First-principles data

crystal & space group & case & functional & result \\
\hline
Mo₅Ti₂V & I4/mmm & - & r2SCAN & a-axis lattice constant 6.256 Å; lattice constant c 6.233 Å \\
Fe₃Pt (0001) & P6₃/mmc & 14.9 Å thick film & r2SCAN & E_vac − E_F 5.0 eV \\
NbPdRh₂ & P4/mmm & Zn-on-Pd substitution (ZnPd), on 1 of 8 sublattice sites & PBEsol & substitution energy -0.1 eV \\
AlCo₂Si₂ & P3̄m1 & Zr-on-Al substitution (ZrAl), on 1 of 9 sublattice sites & PET-OMat-S (machine-learned potential) & substitution energy 0.8 eV \\
WMoGe2 & P-6m2 & - & LDA & theoretical bandgap energy 0.0 eV \\
CoPdNi14 & Amm2 & neutral Ni vacancy (site 4 of 7), 48-atom cell & r2SCAN & avg. 1NN radial relaxation around the defect (+ outward, − inward) -0.031 Å; largest displacement of a host atom 0.078 Å \\
CdGaSbSe & R3m & - & PBEsol & bulk modulus K 51 GPa \\
Ce₂Fe₃Ge₉La & Fmm2 & - & PET-OMat-S (machine-learned potential) & Debye characteristic temperature from elastic data 321.7 K \\